Calculated properties

The ligand transfer F* + Ga(NMe2)3 → NMe2* + GaF(NMe2)2, which hands NMe2 to a top Mg atom (originally bonded to 5 F) on MgF2(110) surface (cell area 1.58 nm²) was studied in r2SCAN+rVV10, where its N-Mg separation at the saddle point (bond formed in the reaction) equals 2.08 Å, its Ga-F separation at the saddle point (bond formed in the reaction) equals 1.92 Å, its gallium-nitrogen distance in the transition-state geometry, for the bond that breaks equals 3.06 Å and its lower limit of the imaginary vibrational frequency at the transition state equals 60 1/cm.